With ωB97M(2) with measured sublimation enthalpies, we obtain for the reaction MoOCl3(g) + 3/2 CH3OH(g) → Mo(s) + 3/2 HCHO(g) + 1/2 O2(g) + 3 HCl(g) (remark: the same calculation in ωB97M-V missed its lab check) a reaction enthalpy at 298 K of 3.64 eV. With ωB97M(2) with measured sublimation enthalpies, we obtain for the reaction Ru(CH3)Cp(CO)2(g) + 6 (CH3)2NNH2(g) → Ru(s) + 6 CH3NCH2(g) + 6 HCN(g) + 2 CO(g) + 10 H2(g) (remark: the same calculation in ωB97M-V missed its lab check) a reaction enthalpy at 298 K of 8.85 eV. Calculations on the reaction TaCl5(g) + 13/2 Si2Cl6(g) → TaSi2(s) + 11 SiCl4(g) with ωB97M-V with measured sublimation enthalpies and rev-vdW-DF2's formation energy of the solid (remark: this method missed its lab check) yield a reaction enthalpy at 298 K of -3.35 eV. With CCSD(T) with measured sublimation enthalpies, we obtain for the reaction Ir(C2H4)2Cp(g) + 5/2 CH3CH(CH3)OH(g) → Ir(s) + 5/2 CH3C(CH3)O(g) + 9/2 C2H4(g) a reaction enthalpy at 298 K of 1.75 eV. With ωB97M(2) with measured sublimation enthalpies, we obtain for the reaction Rh(Me-amd)(CO)2(g) + 5/2 O3(g) → Rh(s) + 2 HCN(g) + 3 CO(g) + 5/2 O2(g) + CH4(g) + 3/2 H2O(g) (Me-amd: N,N'-dimethylacetamidinate) (remark: the same calculation in ωB97M-V missed its lab check) a reaction enthalpy at 298 K of -7.17 eV. Calculations on the reaction Sc(MeCp)3(g) + 3 [Al(CH3)2Cl]2(g) → Al3Sc(s) + 3 Al(CH3)Cl2(g) + 9/2 cyclo[C(CH2)CHCHCHCH](g) + 21/2 H2(g) with ωB97M(2) with measured sublimation enthalpies and rev-vdW-DF2's formation energy of the solid (remark: the same calculation in ωB97M-V missed its lab check) yield a reaction enthalpy at 298 K of 15.62 eV. With ωB97M(2) with measured sublimation enthalpies and rev-vdW-DF2's formation energy of the solid, we obtain for the reaction 3 Al(CH3CH(CH2)CH3)3(g) + 4 Ti(CH3)Cl3(g) → Al3Ti(s) + 3 TiCl4(g) + 5/2 CH3CH(CH3)CH3(g) + 13/2 CH3C(CH2)CH3(g) + 4 CH4(g) (remark: the same calculation in ωB97M-V missed its lab check) a reaction enthalpy at 298 K of -1.41 eV. With ωB97M(2) with measured sublimation enthalpies and rev-vdW-DF2's formation energy of the solid, we obtain for the reaction Ni(iPr-amd)2(g) + SiH2Cl2(g) → NiSi(s) + 2 CH3CH(CH3)NCCH2(g) + 2 CH3CN(g) + C2H2(g) + 4 H2(g) + 2 HCl(g) (iPr-amd: N,N'-diisopropylacetamidinate) (remark: the same calculation in ωB97M-V missed its lab check) a reaction enthalpy at 298 K of 8.12 eV.